monoclinic Y4CAsSe2 (space group #10) was studied in r²SCAN, where its imaginary dielectric function ε_2 (interband only) at 0.5 eV equals 2.9, its imaginary dielectric function ε_2 (interband only) at 0.75 eV equals 2.3, its imaginary dielectric function ε_2 (interband only) at 1 eV equals 0.95, its imaginary dielectric function ε_2 (interband only) at 1.25 eV equals 0.61, its imaginary dielectric function ε_2 (interband only) at 1.5 eV equals 0.63 and its imaginary dielectric function ε_2 (interband only) at 2 eV equals 4.9.
Within r²SCAN, MgAu2 (space group Cmcm) is found to have a volume of 17.5 Å^3/atom.
Ca2Pd2Sn3 (space group C2/m) was studied in r²SCAN, where its volume equals 23.2 Å^3/atom.
Within r²SCAN, tetragonal Mg2Pd2AgZn5 (space group #127) is found to have a volume of 16.0 Å^3/atom.
Within r2SCAN shifted to the HSE06 gap, orthorhombic Li7H5O (space group #63) is found to have an index of refraction for a-polarized light (589 nm) of 1.86, a refractive index at 589 nm for light polarized along b of 1.88 and a n (E ∥ c, λ = 589 nm) of 1.87.
monoclinic Li3CeY2Te6 (space group #12) was studied in r2SCAN+rVV10, where its 5d-projected electron count per Ce site in the occupied bands equals 1.9, its 4f-projected electron count per Ce site in the occupied bands equals 1.3, its band center ε_4f − E_VBM of occupied Ce states equals -0.16 eV, its 4d-projected electron count per Y site in the occupied bands equals 1.8, its 5s-projected electron count per Te site in the occupied bands equals 1.7 and its band center ε_5s − E_VBM of occupied Te states equals -10.84 eV.
Within r²SCAN, Pd9In2Bi (space group P4/mmm) is found to have a shortest Pd–In bond length of 2.81 angstrom, a d_NN(Pd–Pd) of 2.82 angstrom and a shortest Pd–Bi bond length of 2.84 angstrom.
Within HSE, tetragonal Sr2YCr3O8 (space group #123) is found to have a calculated band gap of 0.00 eV.